DFT results

[rVV10] monoclinic As2Se3 (space group P21/c): calculated largest E_g near the Fermi energy = 1.036 eV, calculated gap between the highest occupied and lowest unoccupied levels = 1.036 eV; vs experiment: band gap 1.8 eV
[HSE06] ordered GaAs₀.₅Sb₀.₅ (space group P1): calculated largest E_g near the Fermi energy = 0.753 eV, calculated gap between the highest occupied and lowest unoccupied levels = 0.753 eV; vs experiment: GaAs0.5Sb0.5 (alloy, F-43m): band gap 0.81 eV